- Mg$_2$BaGe$_2$ (space group P4/nmm, #129): r²SCAN density of electronic states at ε$_F$ 0.25 per eV per atom
- Ca2Rh2Bi (space group C2/c): r²SCAN mean atoms-in-molecules (AIM) basin volume for Ca 14.3 Å^3, mean atoms-in-molecules (AIM) basin volume for Rh 27.0 Å^3, mean atoms-in-molecules (AIM) basin volume for Bi 30.8 Å^3
- Ru2VGa (space group Fm-3m): r²SCAN orbital-resolved DOS at E$_F$ for Ru 4d (eV⁻¹ per Ru atom) 0.085, orbital-resolved DOS at E$_F$ for V 3d (eV⁻¹ per V atom) 0.33, orbital-resolved DOS at E$_F$ for Ga 4s (eV⁻¹ per Ga atom) 0.001, orbital-resolved DOS at E$_F$ for Ga 4p (eV⁻¹ per Ga atom) 0.019
- TaAuS$_2$ (space group P6$_3$/mmc, #194): r²SCAN N(E$_F$) including spin-orbit coupling 0.10 per eV per atom
- Sc2TiO5 (space group Cmcm): r²SCAN electron density-of-states effective mass 8.9 m_0, CB effective density of states at 300 K 6.6e+20 cm⁻³, splitting between the lowest and second-lowest conduction bands 0.00 eV, hole effective mass m$_h$* 1.6 m_0, hole density-of-states effective mass 2.7 m_0, N$_v$ at 300 K 1.1e+20 cm⁻³
- Sn$_3$Ni$_{12}$V (space group P4/mmm, #123): r²SCAN hyperbolic bandwidth 0.00 eV, interband ε$_2$ averaged over 800–2500 nm 66
- ZnPd$_4$Mg$_3$ (space group I4/mmm, #139): r²SCAN ρλ product along the least favorable axis 17.7 ×10⁻¹⁶ Ω m²
- Zn$_2$Pd$_3$Ca$_3$ (space group Cmcm, #63): r²SCAN ρλ product along the least favorable axis 33.3 ×10⁻¹⁶ Ω m²
- CrTeSe4 (space group P2/m): r2SCAN+rVV10 C46 -7.1 GPa
- Pd$_2$Ni$_3$Nb (space group Cmmm, #65): r²SCAN average Nb Bader charge 1.39 e, average Ni Bader charge -0.14 e, average Pd Bader charge -0.49 e
- Ni$_9$CaSi$_3$ (space group C2/m, #12): r²SCAN unscreened Drude ħω_p 3.12 eV, lowest bare plasma energy over all polarisations 2.76 eV, lowest plasmon energy ħω_pl 17.51 eV, localised surface plasmon Q factor (−ε$_1$/ε$_2$) for 633 nm light 0.39, solar absorptivity of the opaque material 36 %, luminous transmittance T$_{lum}$ for a 10 nm thin film 25 %
- AuAsAt (space group P$\bar{1}$, #2): r²SCAN bandgap (r2SCAN, SOC not included) 0.54 eV